Computed values

With DFT (r2SCAN), we obtain for Tb6Pt4Sn3 (space group I4/mcm) a shear modulus of 33 GPa and a Young modulus of 85 GPa.
Calculations on potarite (PdHg) (space group P4/mmm) with DFT (r2SCAN) yield a shear modulus of 36 GPa and a Young modulus of 100 GPa.
With DFT (r2SCAN), we obtain for GaZrNbO6 (space group P321) a shear modulus of 90 GPa and a Young modulus of 237 GPa.
Calculations on NaTa9Bi2 (space group P4/mmm) with DFT (r2SCAN) yield a shear modulus of 35 GPa and a Young modulus of 95 GPa.
Calculations on Ba11Au12Bi12 (space group #182) with DFT (r2SCAN) yield a shear modulus of 22 GPa and a Young modulus of 55 GPa.
Calculations on half-Heusler ErNiSb with r2SCAN+rVV10 yield a shear modulus of 69 GPa and a Young modulus of 170 GPa.
With DFT (r2SCAN), we obtain for Cd2CoTeO6 (space group #14) a shear modulus of 56 GPa and a Young modulus of 151 GPa.
With DFT (r2SCAN), we obtain for Cs3Pd6Se8 (space group #38) a shear modulus of 7 GPa and a Young modulus of 17 GPa.
Calculations on OsSi2P4 (space group #4) with DFT (r2SCAN) yield a shear modulus of 105 GPa and a Young modulus of 255 GPa.
Calculations on C15 YPt2 with DFT (PBEsol) yield a shear modulus of 87 GPa and a Young modulus of 226 GPa.
With r2SCAN+rVV10, we obtain for CsGe6Nb24Te24 (space group #10) a shear modulus of 17 GPa and a Young modulus of 43 GPa.
With DFT (r2SCAN), we obtain for Pd3B (space group P6322) a shear modulus of 49 GPa and a Young modulus of 135 GPa.
With r2SCAN+rVV10, we obtain for NaSr2La5Zn16Al8 (space group #123) a shear modulus of 32 GPa and a Young modulus of 79 GPa.
Calculations on copper nitrate (space group #148) with r2SCAN+U+rVV10 yield a shear modulus of 12 GPa and a Young modulus of 29 GPa.
Calculations on Ni5Si4 (space group P21/m) with DFT (r2SCAN) yield a shear modulus of 74 GPa and a Young modulus of 195 GPa.
With DFT (r2SCAN), we obtain for CsPd14AgBS2 (space group #143) a shear modulus of 25 GPa and a Young modulus of 67 GPa.